DFT results

crystal	space group	system	method	result
TaNb₂Co₃	P4/mmm, No. 123	spins alternating (100) planes	DFT (PBEsol)	density of states within about 0.4 eV of the Fermi energy 1.077 states/eV per atom; largest atomic spin magnetic moment 0.116 μB; total energy with respect to the ferromagnetically initialised solution -101.6 meV per Co atom
Co₂FeCd	P4/mmm, No. 123	-	MACE-MPA-0 (machine-learned potential)	enthalpy of formation 0.13 eV per atom